Compound & Symmetry & Theory & Density of states within about 0.4 eV of the Fermi level [states/eV per atom] \\
\hline
tetragonal Zr2As & No. 129 & DFT (LDA) & 0.618 \\